We ran MACE-MPA-0 (machine-learned potential) on Ru incorporated on the Fe sublattice in hexagonal Hf2Fe3Pt in P63/mmc (1-in-18 replacement) and found that its substitution energy is -0.08 eV.
We ran PBEsol on monoclinic CaMg2Au2 in P2/m and found that its near-Fermi-level density of states (DOS, window half-width ≈ 0.4 eV) is 0.456 states/eV per atom.